DFT results

r²SCAN predicts that Pd2RhFe2 [C2/m] has a plasma frequency of 5.21 eV, a rms Fermi velocity of 4.95 ×10⁵ m/s, a resistivity times mean free path of 11.5 ×10⁻¹⁶ Ω m², a lowest plasma frequency of 4.97 eV, a highest plasma frequency of 5.42 eV and a resistivity times mean free path along best axis of 9.76 ×10⁻¹⁶ Ω m². r²SCAN gives K2GeCl4F2 [C2/m] a distance to the next valence band of 0.52 eV. r²SCAN gives In2Sr3Ba [Pmc21] a states at the Fermi level of 0.57 per eV per atom. r²SCAN predicts that Ge(PO4)(OH) [P21/c] has a mean electron effective mass of 0.49 electron masses. r2SCAN+rVV10 gives Rb4Ce3PrS8 [R-3m] a nearest neighbours (Ce–S) of 2.88 Å, a nearest neighbours (Pr–S) of 2.88 Å and a nearest neighbours (Rb–S) of 3.34 Å. r²SCAN gives Pt3PrB [P4mm] a nearest neighbours (Pt–B) of 2.10 Å and a nearest neighbours (Pr–Pt) of 2.91 Å. r²SCAN gives SrPa(BO3)2 [R-3] an energy above hull of 59 meV/atom, a cohesive energy of 6.92 eV/atom, a density of 5.34 g/cm³ and a formation energy with spin-orbit coupling of -3.155 eV/atom. r²SCAN predicts that Hf3BaN4 [P63/mmc] has a unscreened plasma energy of free electrons of 5.08 eV, a least unscreened plasma energy over polarisations of 4.28 eV, a lowest plasmon of 2.30 eV, a width of clear window above plasmon of 0.34 eV, a plasmonic quality −ε1/ε2 at 633 nm of 2.0 and a sunlight absorbed by an opaque piece of 41 %. HSE06 gives Ga6Ba5H2 [P-3c1] a calculated band gap of 0.78 eV. r²SCAN predicts that Ga2SrBa [Amm2] has a magnetisation of 0.034 T and a spin polarisation at Fermi level of -8 %. r²SCAN gives Zn5Ni5Ca2 [Pmmm] an interband ε2 (0.5 eV) of 54, an interband ε2 (0.75 eV) of 45, an interband ε2 (1 eV) of 40, an interband ε2 (1.25 eV) of 29, an interband ε2 (1.5 eV) of 20 and an interband ε2 (2 eV) of 12. r2SCAN shifted to the HSE06 gap predicts that Ti2Eu2SrO7 [I4/mmm] has a refractive index at long wavelengths of 3.55, an electronic permittivity of 12.6, a refractive index at 589 nm of 1.46, a birefringence at long wavelengths of 0.529, a birefringence at 589 nm of 0.513 and an onset of direct absorption at 1 per μm of 0.77 eV. r²SCAN gives Ni2MnMg2 [Immm] a states at the Fermi level per eV per atom of its element (Mn 3d) of 0.37 and a states at the Fermi level per eV per atom of its element (Ni 3d) of 0.38. r2SCAN+rVV10 shifted to the HSE06 gap predicts that BaAgCmSe3 [Cmcm] has a refractive index at long wavelengths of 2.61, an electronic permittivity of 6.81, a refractive index at 589 nm of 2.83, a birefringence at long wavelengths of 0.072, a birefringence at 589 nm of 0.105 and an onset of direct absorption at 1 per μm of 2.61 eV. r²SCAN gives GaHf4N2 [Cmcm] a colour CIELAB (L*) of 75, a colour CIELAB (a*) of 2, a colour CIELAB (b*) of 5 and a colour CIELAB (C*) of 5. r²SCAN gives the 119Sn nuclear gamma resonance (NGR) spectrum of Sn2In4Ba [P42/mnm] an isomer shift against CaSnO3 or SnO2 (Sn) of 2.34 mm/s, a quadrupole splitting (Sn) of 1.14 mm/s, a field gradient Vzz (Sn) of -13.7 ×10²¹ V/m² and a field gradient's asymmetry (Sn) of 0.02. r²SCAN predicts that Zr6Zn23As [Fm-3m] has a shear modulus of 56.8 GPa, a Young's modulus of 146 GPa, a Poisson ratio of 0.29, a density of 7.62 g/cm³, a hydrostatic bulk modulus of 115 GPa and a universal anisotropy index of 0.56. r²SCAN predicts that PuRhSc2O8 [Cmmm] has an energy above hull of 94 meV/atom, a cohesive energy of 5.94 eV/atom and a density of 6.42 g/cm³. r²SCAN gives Y2Bi2O7 [P21] a hole mass (along b) of 7.4 m_e, a hole mass (at 2° from a) of 12 m_e and a hole mass (at 2° from the normal to the ab plane) of 23 m_e. r2SCAN shifted to the HSE06 gap gives Sm5As2O10Cl [C2/m] (remark: 4f levels left out) an onset of direct absorption at 1 per μm of 4.62 eV, a calculated onset above band gap of 0.07 eV, an onset of direct absorption at 10 per μm of 4.83 eV, a direct absorption at 589 nm of 0.00 per μm and an efficiency of an ideal solar cell 0.5 μm thick by direct absorption of 0.0 %. r²SCAN gives Zn2RuZr3 [P4/mmm] a formation energy of -0.44 eV per atom. r²SCAN predicts that Na2Np2O7 [P21/c] has a nearest neighbours (Np–O) of 1.83 Å and a nearest neighbours (Na–O) of 2.45 Å. r²SCAN gives NiSc6Se2 [P-62m] a colour CIELAB (L*) of 74, a colour CIELAB (a*) of 2, a colour CIELAB (b*) of 5 and a colour CIELAB (C*) of 5. r2SCAN+U gives Np3MgTl2O12 [P-1] an electrons per atom (filled shells, Np 5f) of 3.5, a band centre from the valence band top (filled shells, Np 5f) of -2.08 eV, an electrons per atom (filled shells, O 2p) of 4.5 and a band centre from the valence band top (filled shells, O 2p) of -2.52 eV.